Calculated properties

[HSE06] InGaSeTe, 2D sheet (remark: doubtful): electron affinity = 4.33 eV
[HSE06@PBE] Sr2ZnWO6 [P21/c], +1% biaxial strain in the (001) plane (remark: doubtful: the step to a band edge, which was taken from another method's bands, may not hold here): calculated band gap = 4.92 eV